HSE06 on r2SCAN+rVV10 geometries predicts that layered hexagonal phase of AlN containing zinc at 8.33% and titanium at 8.33% of the cation sites, constrained to stay flat (+3% biaxial strain relative to the wurtzite phase's (0001) plane, one Al$_{40}$Zn$_{4}$Ti$_{4}$N$_{48}$ SQS cell) (remark: not checked against measurements) has a valence band maximum relative to that of the wurtzite film, aligned at the anions of 0.59 eV and a conduction-band minimum (CBM) position vs. that of the WZ film, with energies lined up at the anions of 0.12 eV.